Crystal  Space group  Theory  Remark  Result
HfBa5N4F2  Amm2, No. 38  DFT (r2SCAN)  -  elastic stiffness constant C11 93.8 GPa; elastic stiffness constant C12 46.0 GPa; elastic stiffness constant C13 37.8 GPa; elastic stiffness constant C22 78.8 GPa; elastic stiffness constant C23 40.4 GPa; elastic stiffness constant C33 118 GPa
Au2Cu  C2/m, No. 12  DFT (r2SCAN)  -  volume-specific absorption cross-section σ_abs/V of a small sphere in H₂O (400–700 nm) 30 μm²/μm³; volume-specific absorption cross-section σ_abs/V of a small sphere in H₂O (700–1350 nm) 1.5 μm²/μm³
In4PtBa  Cmcm, No. 63  DFT (r2SCAN)  -  E_form -0.6 eV atom⁻¹
Zn5Au4Cu  P4/mmm, No. 123  DFT (r2SCAN)  -  dip position in the reflection spectrum 420 nm; reflectivity at the dip 62 %
NbCoNiPt  Pmmm  DFT (r2SCAN)  metallic, and in good metals electrons carry most of the heat  Pugh's ratio B/G 2.01; longitudinal sound velocity v_L 5.42 km/s; transverse sound velocity 2.97 km/s; average acoustic velocity 3.31 km/s; Debye temperature (Θ_D) 416 K; minimum lattice thermal conductivity κ_min 1.1 W/m·K
Zn4Pt2Ni3  C2/m, No. 12  DFT (r2SCAN)  -  intensity reflection coefficient at 450 nm 53 %; intensity reflection coefficient at 550 nm 59 %; intensity reflection coefficient at 633 nm 64 %; intensity reflection coefficient at 650 nm 65 %
BaPt2Sb2  P21/m  DFT (r2SCAN)  -  absorptive part of the interband relative permittivity at 0.5 eV 49; absorptive part of the interband relative permittivity at 0.75 eV 26; absorptive part of the interband relative permittivity at 1 eV 28; absorptive part of the interband relative permittivity at 1.25 eV 21; absorptive part of the interband relative permittivity at 1.5 eV 16; absorptive part of the interband relative permittivity at 2 eV 11
ZnCoGe2O6  P-1  hybrid DFT (HSE06)  -  magnitude of the largest Co magnetic moment within atomic spheres 2.63 μ_B